First-principles data

crystal	symmetry	functional	V/N [Å3/atom]
tetragonal BaSrScTaO₆	P4₂/mmc, no. 131	MACE-MPA-0 (machine-learned potential)	14